First-principles data

Calculations on a vacancy of In in zinc-blende InP [F-43m] (charge 0, spin 1/2, about Cs symmetry, nucleus: P with 4 In at 2.54 to 2.60 Å, 2.6 Å from the atom with the most spin, mean of 2 alike) with r²SCAN on HSE06 geometries (remark: a lower, rearranged state exists; the state is in doubt; the isotropic part lacks core polarization) yield an A_iso(³¹P) of 172 MHz and a ³¹P dipolar HFC A_dip (A∥ = A_iso + 2A_dip) of 16.3 MHz.
Calculations on hydrogen in an interstitial position (Hᵢ) in zincblende GaP (charge 0, spin 1/2, about C3v symmetry, nucleus: P with 1 H at 1.50 Å and 4 Ga at 2.38 to 2.63 Å, 2.63 Å from the atom with the most spin) with DD-PBE0 on HSE06 geometries (remark: this charge is never the stable one; the isotropic part lacks core polarization) yield an A_iso(³¹P) of 153 MHz and a ³¹P dipolar HFC A_dip (A∥ = A_iso + 2A_dip) of -11.7 MHz.